decomposition of adsorbed CCHCC to adsorbed CCHC and adsorbed atomic carbon on the Ir(211) surface by harmonic transition-state theory on optB88-vdW//rev-vdW-DF2 (remark: the same calculation in rev-vdW-DF2 missed its lab check on barriers) => log10 of the forward rate constant in s⁻¹ at 200 °C -2.8, log10 of the forward rate constant in s⁻¹ at 300 °C 0.0, log10 of the forward rate constant in s⁻¹ at 400 °C 1.9, common logarithm of the rate constant of the back reaction in s⁻¹ per site, at 300 °C and unit coverages -3.5
bond scission in Ta(HCl)(NH2)* to give Ta(NH2)* and HCl* on the N-terminated ε-TaN(10-11) slab by harmonic transition-state theory on r²SCAN+rVV10//rev-vdW-DF2 (remark: the same calculation in rev-vdW-DF2 missed its lab check on barriers; freeing the products takes more than this barrier; the barrier may be far too high, as the path may not begin at the reactant's lowest pose; a reactant or product has no intact minimum; further bonds break past the saddle) => log10 of the forward rate constant in s⁻¹ at 200 °C 7.4, log10 of the forward rate constant in s⁻¹ at 300 °C 8.2, log10 of the forward rate constant in s⁻¹ at 400 °C 8.8
the reaction CF3CO* → CF3* + CO* on Rh(111) precovered with 4.0 N per nm², 1.01 nm² cell by harmonic transition-state theory on optB88-vdW//rev-vdW-DF2 (remark: the same calculation in rev-vdW-DF2 missed its lab check on clean surfaces' barriers) => log10 of the forward rate constant in s⁻¹ at 200 °C -2.0, log10 of the forward rate constant in s⁻¹ at 300 °C 0.7, log10 of the forward rate constant in s⁻¹ at 400 °C 2.7, common logarithm of the rate constant of the back reaction in s⁻¹ per site, at 300 °C and unit coverages -8.3
elementary step Rh(CH2CHCH2)(CO)* → Rh(CH2CHCH2)* + CO* on Si-terminated RhSi(011) in the MnP structure (b < a < c setting) by harmonic transition-state theory on rev-vdW-DF2 (remark: this method missed its lab check on barriers; only an estimate, as no saddle converged) => log10 of the forward rate constant in s⁻¹ at 200 °C -2.2, log10 of the forward rate constant in s⁻¹ at 300 °C 0.3, log10 of the forward rate constant in s⁻¹ at 400 °C 2.1, common logarithm of the rate constant of the back reaction in s⁻¹ per site, at 300 °C and unit coverages 3.9
*Si2H6 + *F → *SiH3SiH2 + *HF on MoSi2(10-11) (hexagonal, Si-terminated) by harmonic transition-state theory on rev-vdW-DF2 (remark: this method missed its lab check on barriers) => 200 °C forward rate constant per site at unit coverages, log10(k/s⁻¹) -4.2, 300 °C forward rate constant per site at unit coverages, log10(k/s⁻¹) -1.4, 400 °C forward rate constant per site at unit coverages, log10(k/s⁻¹) 0.6
HCOOH* dissociation to HCOO* and H* on the PhEt-covered Ru(0001) surface (1.3 PhEt/nm²), 1.59 nm² cell, PhEt: ethylbenzene by harmonic transition-state theory on optB88-vdW//rev-vdW-DF2 (remark: the same calculation in rev-vdW-DF2 missed its lab check on clean surfaces' barriers) => log10 of the forward rate constant in s⁻¹ at 200 °C 12.2, log10 of the forward rate constant in s⁻¹ at 300 °C 12.3, log10 of the forward rate constant in s⁻¹ at 400 °C 12.4, common logarithm of the rate constant of the back reaction in s⁻¹ per site, at 300 °C and unit coverages 1.5
Mo(111) surface reaction step N(CH3)2(s) + N2H4(s) → HN(CH3)2(s) + NH2NH(s), with (s) denoting an adsorbed surface species by harmonic transition-state theory on optB88-vdW//rev-vdW-DF2 (remark: the same calculation in rev-vdW-DF2 missed its lab check on barriers) => 200 °C forward rate constant per site at unit coverages, log10(k/s⁻¹) 10.4, 300 °C forward rate constant per site at unit coverages, log10(k/s⁻¹) 10.8, 400 °C forward rate constant per site at unit coverages, log10(k/s⁻¹) 11.2, common logarithm of the rate constant of the back reaction in s⁻¹ per site, at 300 °C and unit coverages 5.8
the reaction Al(N(CH3)2)3F* → Al(N(CH3)2)3* + F* on Al/Rh-terminated RhAl(110) by harmonic transition-state theory on optB88-vdW//rev-vdW-DF2 (remark: the same calculation in rev-vdW-DF2 missed its lab check on barriers) => log10 of the forward rate constant in s⁻¹ at 200 °C 4.9, log10 of the forward rate constant in s⁻¹ at 300 °C 6.5, log10 of the forward rate constant in s⁻¹ at 400 °C 7.7, common logarithm of the rate constant of the back reaction in s⁻¹ per site, at 300 °C and unit coverages 6.8
reaction Al(Me-amd)* → Al* + Me-amd* on Ni(111), Me-amd: N,N'-dimethylacetamidinate by harmonic transition-state theory on RPBE//rev-vdW-DF2 (remark: DFT didn't follow the whole path) => log10 of the forward rate constant in s⁻¹ at 200 °C -9.1, log10 of the forward rate constant in s⁻¹ at 300 °C -5.7, log10 of the forward rate constant in s⁻¹ at 400 °C -3.3, common logarithm of the rate constant of the back reaction in s⁻¹ per site, at 300 °C and unit coverages 11.5
*CF2C(O)CHC(CF)O → *CC(O)CHC(CF2)O + *F over Cu(111) by harmonic transition-state theory on r²SCAN+rVV10//rev-vdW-DF2 (remark: the same calculation in rev-vdW-DF2 missed its lab check on barriers) => log10 of the forward rate constant in s⁻¹ at 200 °C 7.6, log10 of the forward rate constant in s⁻¹ at 300 °C 8.7, log10 of the forward rate constant in s⁻¹ at 400 °C 9.4, common logarithm of the rate constant of the back reaction in s⁻¹ per site, at 300 °C and unit coverages 3.8
the reaction cyclo[CH(SiH)CHCHCHCH]* → cyclo[CH(Si)CHCHCHCH]* + H* on Si-terminated Mo3Si(110) by harmonic transition-state theory on RPBE//rev-vdW-DF2 => log10 of the forward rate constant in s⁻¹ at 200 °C 9.1, log10 of the forward rate constant in s⁻¹ at 300 °C 9.8, log10 of the forward rate constant in s⁻¹ at 400 °C 10.4
*BH2Br → *BHBr + *H over W(110) by harmonic transition-state theory on optB88-vdW//rev-vdW-DF2 (remark: the same calculation in rev-vdW-DF2 missed its lab check on barriers) => log10 of the forward rate constant in s⁻¹ at 200 °C 9.3, log10 of the forward rate constant in s⁻¹ at 300 °C 10.1, log10 of the forward rate constant in s⁻¹ at 400 °C 10.7, common logarithm of the rate constant of the back reaction in s⁻¹ per site, at 300 °C and unit coverages 8.7, log10 of the reactive sticking probability at 300 °C 0.0
NH* + * → H* + N* on Al-terminated RuAl(100), with * a surface site by harmonic transition-state theory on rev-vdW-DF2 (remark: this method missed its lab check on barriers) => log10 of the forward rate constant in s⁻¹ at 200 °C -2.3, log10 of the forward rate constant in s⁻¹ at 300 °C 0.4, log10 of the forward rate constant in s⁻¹ at 400 °C 2.3, common logarithm of the rate constant of the back reaction in s⁻¹ per site, at 300 °C and unit coverages 1.7
the reaction SiH2F* → SiHF* + H* on Si-terminated NbSi2(10-12) by harmonic transition-state theory on optB88-vdW//rev-vdW-DF2 (remark: the same calculation in rev-vdW-DF2 missed its lab check on barriers; further bonds break past the saddle) => log10 of the forward rate constant in s⁻¹ at 200 °C 10.5, log10 of the forward rate constant in s⁻¹ at 300 °C 11.0, log10 of the forward rate constant in s⁻¹ at 400 °C 11.3
the reaction AlH3Br* → AlH3* + Br* on Al-terminated γ-TiAl(110) by harmonic transition-state theory on optB88-vdW//rev-vdW-DF2 (remark: the same calculation in rev-vdW-DF2 missed its lab check on barriers; a bond is so stretched that an adsorbate may be little more than its pieces) => log10 of the forward rate constant in s⁻¹ at 200 °C 6.8, log10 of the forward rate constant in s⁻¹ at 300 °C 7.9, log10 of the forward rate constant in s⁻¹ at 400 °C 8.7
SiH2CH2CHCH2* → SiHCH2CHCH2* + H* on Co/Si-terminated CoSi2(110) by harmonic transition-state theory on rev-vdW-DF2 (remark: this method missed its lab check on barriers) => log10 of the forward rate constant in s⁻¹ at 200 °C 10.7, log10 of the forward rate constant in s⁻¹ at 300 °C 11.2, log10 of the forward rate constant in s⁻¹ at 400 °C 11.5
surface reaction CH2C(CH2)NC_ads → CH2CCH2_ads + CN_ads at the Ni/Si-terminated (111) surface of NiSi by harmonic transition-state theory on r²SCAN+rVV10//rev-vdW-DF2 (remark: the same calculation in rev-vdW-DF2 missed its lab check on barriers) => log10 of the forward rate constant in s⁻¹ at 200 °C 4.7, log10 of the forward rate constant in s⁻¹ at 300 °C 6.3, log10 of the forward rate constant in s⁻¹ at 400 °C 7.5, common logarithm of the rate constant of the back reaction in s⁻¹ per site, at 300 °C and unit coverages 1.7
CCCHCHCC* → CCCHCCC* + H* on Al/Ir-terminated IrAl(110) by harmonic transition-state theory on r²SCAN+rVV10//rev-vdW-DF2 (remark: the same calculation in rev-vdW-DF2 missed its lab check on barriers; a much lower path may exist) => log10 of the forward rate constant in s⁻¹ at 200 °C -7.5, log10 of the forward rate constant in s⁻¹ at 300 °C -3.7, log10 of the forward rate constant in s⁻¹ at 400 °C -1.0, common logarithm of the rate constant of the back reaction in s⁻¹ per site, at 300 °C and unit coverages 2.6
*SiHF3 → *SiF3 + *H on C54-TiSi2(111) (Si-terminated) by harmonic transition-state theory on r²SCAN+rVV10//rev-vdW-DF2 (remark: the same calculation in rev-vdW-DF2 missed its lab check on barriers; a pose with a barely broken bond is lower; DFT didn't follow the whole path) => log10 of the forward rate constant in s⁻¹ at 200 °C 9.2, log10 of the forward rate constant in s⁻¹ at 300 °C 9.5, log10 of the forward rate constant in s⁻¹ at 400 °C 9.7
AlH(CH3)2F_ads → Al(CH3)2F_ads + H_ads on aluminum-terminated Al3Ta(110) by harmonic transition-state theory on r²SCAN+rVV10//rev-vdW-DF2 (remark: the same calculation in rev-vdW-DF2 missed its lab check on barriers; an earlier saddle may be higher; no saddle was found on the path) => log10 of the forward rate constant in s⁻¹ at 200 °C 11.0, log10 of the forward rate constant in s⁻¹ at 300 °C 11.2, log10 of the forward rate constant in s⁻¹ at 400 °C 11.3
surface reaction Mo(OH)Cl4(ads) → MoOCl4(ads) + H(ads) on the Mo/N-terminated (001) plane of β-Mo2N by harmonic transition-state theory on rev-vdW-DF2 (remark: this method missed its lab check on barriers) => log10 of the forward rate constant in s⁻¹ at 200 °C 3.1, log10 of the forward rate constant in s⁻¹ at 300 °C 4.8, log10 of the forward rate constant in s⁻¹ at 400 °C 6.1, common logarithm of the rate constant of the back reaction in s⁻¹ per site, at 300 °C and unit coverages -0.6
surface reaction CH3CH(C)NC(CH3)O_ads → CH3C(O)N_ads + CH3CHC_ads over Co(0001) by harmonic transition-state theory on rev-vdW-DF2 (remark: this method missed its lab check on barriers) => log10 of the forward rate constant in s⁻¹ at 200 °C 5.4, log10 of the forward rate constant in s⁻¹ at 300 °C 6.7, log10 of the forward rate constant in s⁻¹ at 400 °C 7.7, common logarithm of the rate constant of the back reaction in s⁻¹ per site, at 300 °C and unit coverages 2.3
CH3O* → CH3* + O* on Al/Ni-terminated NiAl(110) by harmonic transition-state theory on optB88-vdW//rev-vdW-DF2 (remark: the same calculation in rev-vdW-DF2 missed its lab check on barriers) => log10 of the forward rate constant in s⁻¹ at 200 °C -1.4, log10 of the forward rate constant in s⁻¹ at 300 °C 1.2, log10 of the forward rate constant in s⁻¹ at 400 °C 3.0, common logarithm of the rate constant of the back reaction in s⁻¹ per site, at 300 °C and unit coverages -1.0
CH2NCH(a) → CH2N(a) + CH(a) at the Si-terminated TaSi2(10-12) surface by harmonic transition-state theory on optB88-vdW//rev-vdW-DF2 (remark: the same calculation in rev-vdW-DF2 missed its lab check on barriers; the surface itself rearranges; the barrier may be far too high, as the path may not begin at the reactant's lowest pose) => log10 of the forward rate constant in s⁻¹ at 200 °C 3.1, log10 of the forward rate constant in s⁻¹ at 300 °C 4.9, log10 of the forward rate constant in s⁻¹ at 400 °C 6.2, common logarithm of the rate constant of the back reaction in s⁻¹ per site, at 300 °C and unit coverages -2.2